[HSE] SiO2 on Si(110) (model 2), Si atom (bonded to 1 O at 1.64 Å and 3 Si at 2.31 to 2.33 Å; 2.0 Å into the Si from the interface) in a stack (remark: one small model of the interface): ground-state intrinsic atomic orbital charge q_IAO of Si = 0.49 e